DFT results

Sr(N3)2 (I422) was studied in r2SCAN+rVV10, where its net magnetization equals 0.00 μ_B/atom.
Bi1 Br1 Mg1 O2 (P2$_1$/m, no. 11) was studied in DFT (r2SCAN), where its net magnetization equals 0.00 μ_B/atom.
Within DFT (r2SCAN), Co2 O5 V1 (P$\bar{1}$, no. 2) is found to have a net magnetization of 0.00 μ_B/atom.
Cr1 F1 O4 Se1 (C2/c, no. 15) was studied in r2SCAN+U, where its net magnetization equals 0.00 μ_B/atom.
Within r2SCAN+rVV10, Be11SiB2C4 (P3m1) is found to have a net magnetization of 0.00 μ_B/atom.
Li7 N2 Zr1 (P$\bar{3}$m1, no. 164) was studied in DFT (r2SCAN), where its net magnetization equals 0.00 μ_B/atom.
Ca1 Cs1 Sb1 Se4 (P2$_1$, no. 4) was studied in DFT (r2SCAN), where its net magnetization equals 0.00 μ_B/atom.
F1 Li1 Ni4 O4 (C2/m, no. 12) was studied in r2SCAN+U, where its net magnetization equals 0.00 μ_B/atom.